Calculated properties

Zn9Ga4Te11 [Pm] by r2SCAN+rVV10 -> net magnetization 0.0 μB per atom
BaAlSi [P-6m2] by vdW-DF3-opt2 -> formation energy per atom -0.4 eV/atom
Li3Mg2In3 [P-4m2], (100) surface plane by DFT (r2SCAN) -> specific surface energy 0.5 J/m^2
AgGeSbO5 [Pna21] by DFT (r2SCAN) -> shear modulus G 42 GPa, modulus of elasticity in tension 105 GPa
3R-CuAlO2, start: r²SCAN by G₀W₀@r2SCAN -> smallest direct energy gap from single-shot GW with r²SCAN orbitals and eigenvalues 3.21 eV, E_g,dir − E_g (G0W0 on r2SCAN) 0.11 eV
CdZn3Mn4S8 [P-4], gap: HSE06, wavelength: 193, period: 100, width: 27, height: 150 by r2SCAN with the gap of HSE06, with independent particles -> optical constant n of the film at a wavelength of 193 nm 2.25, imaginary refractive index k of the film at 193 nm 1.18
TlPbMn2SeBr5 [Amm2] by HSEsol -> net magnetization 0.0 μB per atom
Na2LaO2 [P-3m1] by r2SCAN+rVV10 -> net magnetization 0.0 μB per atom
TeSe2O6 [P21] by r2SCAN+rVV10 -> calculated density 4.80 g/cm3, formation energy ΔE_cp relative to the most competing phases 17 meV/atom, atomisation energy per atom 3.65 eV/atom
MoBO3 [R-3c], temperature: 300, mass of: Mo, mass: 45.0 by Boltzmann equation in r2SCAN, with Mo's mass set to 45 (remark: without scattering by spins) -> Tr(κ_ph)/3 at T = 300 K from the phonon Boltzmann equation at the r2SCAN level, with one atomic species assigned a different mass 38.85 W m-1 K-1, lattice thermal conductivity along the most conductive direction at 300 K (BTE, r2SCAN, atomic mass of one element changed) 39.51 W m-1 K-1, smallest principal component of the lattice thermal conductivity tensor at 300 K from the Boltzmann transport equation with r²SCAN and a modified mass for one element 37.52 W m-1 K-1, ratio of maximum to minimum directional lattice thermal conductivity at 300 K from the Boltzmann transport equation with r2SCAN and an altered atomic mass for one element 1.05, mean phonon thermal conductivity of the isotopically pure crystal at 300 K from the Boltzmann transport equation in r2SCAN, with the mass of one element altered 40.20 W m-1 K-1, κ_L along a at 300 K (BTE, r2SCAN, one element's mass modified) 39.51 W m-1 K-1
Mn15WO32 [Fmmm] by r2SCAN+U -> formation energy per atom -1.9 eV/atom
AsTe2 [P-3m1] by r2SCAN+rVV10 (remark: with spin-orbit coupling) -> formation energy ΔE_cp relative to the most competing phases 31 meV/atom
ZnGaAs3 [Pnn2] by DFT (r2SCAN) -> calculated density 5.15 g/cm3, formation energy ΔE_cp relative to the most competing phases 63 meV/atom, atomisation energy per atom 2.84 eV/atom
Cs2PbTe4 [Pnma] by r2SCAN+rVV10 -> bulk elastic modulus 17 GPa
arsenopyrite (FeAsS) by r2SCAN+rVV10 -> theoretical electronic band gap 0.8 eV [experiment: band gap = 0.78 eV]
LiBaAgSiTe4 [I-4] by HSE06+D3 -> theoretical electronic band gap 0.8 eV
NO2F [Cc], (10-1) surface plane by r2SCAN+rVV10 -> specific surface energy 0.1 J/m^2
PoS2 [R-3m] by r2SCAN+D4 -> atomic volume 27 Å3/atom
RbB2PO6 [I-42d] by DFT (r2SCAN) -> atomic volume 11 Å3/atom
TiW3 [Immm], (010) surface plane by DFT (r2SCAN) -> WF 4.8 eV
SrCaNi2H6 [P4/mmm] by DFT (r2SCAN) -> atomic volume 9 Å3/atom
FeBe2Si3 [I4cm] by DFT (r2SCAN) -> formation energy per atom 0.0 eV/atom
Ge2TeSe2 [P4/nmm] by r2SCAN, from the optical spectrum -> free-carrier plasma energy 4.21 eV
SrCu4Sn2 [I4/mcm], (110) surface by DFT (r2SCAN) -> WF 2.6 eV